First-principles data

At the PET-OMAD-S (machine-learned potential) level, Pt2Cu3 (P-3m1) shows a lowest optical phonon at the zone centre (negative if imaginary) of 84.87 cm⁻¹.
According to DFT-PBEsol, IrCu (P4/mmm) has a lowest optical phonon at the zone centre (negative if imaginary) of 176.1 cm⁻¹.
According to PBEsol on HSE06 bands + SOC, MgPbSe2 (R-3m) has an electron mobility at 300 K (mean over directions) of 81.00 cm²/(V s), an electron mobility at 300 K (in the basal plane) of 60.58 cm²/(V s), an electron mobility at 300 K (along c) of 121.8 cm²/(V s), a hole mobility at 300 K (mean over directions) of 160.4 cm²/(V s), a hole mobility at 300 K (in the basal plane) of 125.9 cm²/(V s) and a hole mobility at 300 K (along c) of 229.3 cm²/(V s).
According to DFT (r2SCAN), Na3As-type Na3Sb has a density of 2.728 g/cm³, a mean distance to the nearest neighbour of 3.112 Å, a lattice constant a of 5.319 Å, a lattice constant c of 9.478 Å and a mean distance from the Na site to its first shell of neighbours of 3.380 Å. Experiment gives Na3Sb (P63/mmc) a density of 2.69 g/cm³ (Na3As type, X-ray density) and a = 5.366, c = 9.515 Å (hexagonal).